Computed values

* Heusler TiRu2Al (Fm-3m), neutral Ru vacancy (V_Ru), 32-atom simulation cell: DFT-LDA (remark: doubtful) density of states within about 0.4 eV of the Fermi level 0.695 states/eV per atom
* Na2CoRuO4 (0 1 0) surface (C2/m), 4.5 Å slab: DFT (PBE) (remark: doubtful) density of states within about 0.2 eV of the Fermi level 0.474 states/eV per atom, spin polarisation near the Fermi level -55.58 %
* LaYNb2O8 (C2), Ti atom occupying a Nb lattice site (Ti_Nb) (site 2 of 2), site fraction 1/4: DFT (PBEsol) lattice constant a 7.088 Å, lattice constant b 11.16 Å, lattice constant c 5.066 Å, mean distance from the doped site to its 4 nearest neighbours 1.867 Å, change in volume per atom -0.762 %
* PdPb2 (I4/mcm): DFT (PBEsol) density of states within about 0.4 eV of the Fermi level 0.458 states/eV per atom
* Mo2WSn6 (C222): r2SCAN meta-GGA (remark: doubtful: the gap is so narrow that the bands may be inverted) hole mass (harmonic mean over directions) 0.669 m_e
* ordered Cu3Sn0.5Ge0.5 (Pmm2), neutral Cu vacancy (V_Cu) (site 4 of 4), 32-atom simulation cell: DFT (PBEsol) density of states within about 0.4 eV of the Fermi level 0.282 states/eV per atom
* beta-silicon nitride (0001) surface, 5.8 Å slab: PET-MAD-S 1.6 (machine-learned potential) surface energy 2.89 J/m2; vs measured: Si3N4 (phase not stated): mean surface energy 1.8 J/m² (clean powder)
* Al5GaSb6 (Cm): r2SCAN meta-GGA theoretical widest gap near the Fermi level 1.328 eV, theoretical gap between filled and empty levels 1.328 eV
* B2 RhAl (Pm-3m), (110) surface, 8.5 Å film: DFT (PBEsol) work function 4.77 eV
* GaAl2P3 (11-20) surface (P3m1), 9.6 Å slab: DFT-LDA ionization energy 5.73 eV
* LuScTaNbO8 (P2): DFT (PBE) (remark: doubtful: it includes the strain energy of another functional's geometry) energy of mixing from Lu2TaNbO8 and Sc2TaNbO8 in the P2 structure 7.281 meV/atom
* PbSe (lead selenide) (Cmcm): rev-vdW-DF2 theoretical widest gap near the Fermi level 0.786 eV, theoretical gap between filled and empty levels 0.786 eV; vs measured: PbSe (cubic, Fm-3m): band gap 0.27 eV (300 K)
* Lu3AlO6 (R-3): r2SCAN meta-GGA mean electron mass 0.40 m_e
* CsKSnCl6 (1 1 0) surface (F-43m), 7.4 Å slab: HSE06@PBE ionization energy 8.21 eV
* NbW3S8 (Pmm2), neutral Li interstitial defect (Li_i), 24-atom simulation cell: r2SCAN+D3(BJ) density of states within about 0.4 eV of the Fermi level 0.126 states/eV per atom
* TiVO3 (R3c), neutral Ti antisite on the vanadium site (Ti_V), 40-atom simulation cell: DFT (PBEsol) (remark: not the ground state; doubtful: the moment doesn't fit the electron count, so bands are partly filled on this k-mesh) net spin moment of the cell 9.713 μB, largest spin moment on one atom 1.107 μB
* Cd2Zn2S3Se (Pm), neutral Se interstitial (Se_i), 32-atom supercell, elemental reference states: DFT (PBEsol) defect formation energy 1.60 eV
* NiS (nickel(II) sulfide) (P-3m1), neutral Ni vacancy (V_Ni), 36-atom simulation cell: DFT (PBE) mean outward shift of the defect site's first shell of neighbours -0.045 Å, largest shift of a host atom 0.187 Å
* PbSnI6 (R3): r2SCAN+rVV10 mean electron mass 0.82 m_e
* fluorite-type SrCl2 (Fm-3m), S substituting for Cl, 1 in 16: MACE-MPA-0+D3(BJ) (machine-learned potential) substitution energy 3.16 eV
* Ga2NP (11-20) surface (P3m1), 5.3 Å slab: optB88-vdW electron affinity 4.78 eV
* TaMoS4 (Cm): PBE+D3(BJ) lattice constant a 11.91 Å, lattice constant b 3.234 Å, lattice constant c 5.611 Å, density 6.306 g/cm³, mean distance to the nearest neighbour 2.421 Å, β of the conventional cell 99.07 °
* A7 antimony (0001) surface, 18.4 Å slab: DFT (PBE) work function 4.26 eV; vs measured: Sb (R-3m): work function 4.7 eV
* SiO2 (Cc), (010) surface, 13.2 Å film: DFT (PBEsol) ionization energy 6.61 eV; vs measured: SiO2 (amorphous): ionisation energy 9.4 eV
* Al5PAs4 (R3m), neutral As vacancy (site 1 of 4), 40-atom cell: DFT (PBEsol) (remark: doubtful: the moment doesn't fit the electron count, so bands are partly filled on this k-mesh) net spin moment of the cell 0.778 μB, largest spin moment on one atom 0.051 μB
* ordered In2Te1.5S1.5 (P1): DFT (PBEsol) density 5.084 g/cm³, mean distance to the nearest neighbour 2.543 Å, lattice constant a 7.083 Å, lattice constant b 7.214 Å, lattice constant c 7.215 Å, mean distance from S to its 2 nearest neighbours 2.458 Å
* CaAl2Si2 (11-20) surface (P-3m1), 6.2 Å slab: PBEsol+D3 density of states within about 0.2 eV of the Fermi level 0.285 states/eV per atom
* Al3PAs2 (Imm2), C atom occupying a P lattice site (C_P), site fraction 1/5: PET-OMat-S (machine-learned potential) substitution energy 1.96 eV
* rock-salt lead telluride (0 0 1) surface (Fm-3m), 16.1 Å slab: SCAN ionization energy 4.62 eV; vs measured: PbTe (Fm-3m): ionisation energy 5 eV (sum of gap and electron affinity)
* CdHgSTe (P3m1), neutral Cd vacancy, under +0.8% of biaxial strain in the (0001) plane (on the ordered crystal's own axes), 36-atom cell, from the pure elements: DFT (PBEsol) defect formation energy 2.14 eV
* Ga3Te2Se, atomically thin sheet: DFT-LDA (remark: doubtful) ionization energy 5.20 eV
* ordered Sn0.25Si0.75 (P-4m2), Sb atom occupying a Sn lattice site (Sb_Sn), site fraction 1/8: DFT (PBEsol) substitution energy 0.54 eV